{"compound": "CrW3Si8", "space_group": "C222", "method": "LAK", "DOS near E_F (about ±0.4 eV) [states/eV per atom]": 0.265}
{"compound": "TaNbW₂Mo₈", "space_group": "P1̄, #2", "system": "biaxial ε_∥ = +2.4%, (100) plane", "method": "r2SCAN+SOC", "DOS near E_F (about ±0.4 eV) [states/eV per atom]": 0.473}
{"compound": "Pt4Ni6LiAu", "space_group": "I4/mmm", "system": "on the lattice of Pt4Pd6LiAu", "method": "vdW-DF", "DOS near E_F (about ±0.4 eV) [states/eV per atom]": 1.433, "spin polarization near the Fermi level [%]": -51.46, "largest atomic spin magnetic moment [μB]": 0.752}
{"compound": "CuAu2BiSe4", "space_group": "I-42m", "method": "HSE06", "DOS near E_F (about ±0.4 eV) [states/eV per atom]": 0.446}
{"compound": "Ag3NiIn2", "space_group": "Pm", "method": "HSE06", "remark": "doubtful: it relaxed to a cell whose proportions differ from the given one's by over 8%", "DOS near E_F (about ±0.4 eV) [states/eV per atom]": 0.286}
{"compound": "SbP₃", "space_group": "P1, #1", "method": "optB88-vdW", "DOS near E_F (about ±0.4 eV) [states/eV per atom]": 0.199}
{"compound": "Ti₆ReMoNi₄", "space_group": "I4/mmm, #139", "method": "PBEsol", "DOS near E_F (about ±0.4 eV) [states/eV per atom]": 1.032, "maximum phonon frequency at Γ (simulation cell) [cm-1]": 306.8}
{"compound": "Pt₂B", "space_group": "P4/mmm, #123", "method": "LDA", "DOS near E_F (about ±0.4 eV) [states/eV per atom]": 0.284}
{"compound": "In5GaS8", "space_group": "I-4", "system": "+1% uniaxial strain along [110]", "method": "HSE06", "DOS near E_F (about ±0.4 eV) [states/eV per atom]": 0.226, "strain energy [meV/atom]": 0.520, "tension-positive uniaxial stress [GPa]": 0.659}
{"compound": "Sr₂Ni₄SiGe₃", "space_group": "Amm2, #38", "method": "r2SCAN", "DOS near E_F (about ±0.4 eV) [states/eV per atom]": 0.588, "maximum phonon frequency at Γ (simulation cell) [cm-1]": 351.6, "enthalpy of mixing ΔH_mix from the I4/mmm end members SrNi₂Si₂ and SrNi₂Ge₂ [meV/atom]": -2.005}
{"compound": "CrMo₂Ir₆Zn₃", "space_group": "Cmmm, #65", "method": "HSE06", "DOS near E_F (about ±0.4 eV) [states/eV per atom]": 0.381}
{"compound": "WZr4TiN6", "space_group": "P4mm", "system": "on the lattice of HfZr4TiN6", "method": "optB88-vdW", "DOS near E_F (about ±0.4 eV) [states/eV per atom]": 0.457}
{"compound": "Ta3Nb2Mo", "space_group": "Cmmm", "method": "HSE06", "DOS near E_F (about ±0.4 eV) [states/eV per atom]": 0.919, "maximum phonon frequency at Γ (simulation cell) [cm-1]": 218.0, "enthalpy of mixing ΔH_mix from the Cmmm end members Nb₅Mo and Ta₅Mo [meV/atom]": -23.78}
{"compound": "AgCuBi", "space_group": "F4̄3m, #216", "method": "r2SCAN-L", "DOS near E_F (about ±0.4 eV) [states/eV per atom]": 0.379}
{"compound": "Mn₄Fe₂SiGe₅", "space_group": "Immm, #71", "method": "r2SCAN", "DOS near E_F (about ±0.4 eV) [states/eV per atom]": 0.399, "spin polarization near the Fermi level [%]": -13.30, "maximum phonon frequency at Γ (simulation cell) [cm-1]": 359.2, "largest atomic spin magnetic moment [μB]": 2.451, "enthalpy of mixing ΔH_mix from the Cmmm end members Mn₂FeGe₃ and Mn₂FeSi₃ [meV/atom]": 15.38}
{"compound": "antiperovskite La₃InN", "method": "optB88-vdW", "DOS near E_F (about ±0.4 eV) [states/eV per atom]": 0.595}